First-principles data

* cubic CoCu2Sn (space group Fm-3m): LDA (VWN) magnetic moment 0.19 Bohr magnetons per atom
* tetragonal Fe4PSb (space group P4mm): PW91 magnetic moment 0.00 Bohr magnetons per atom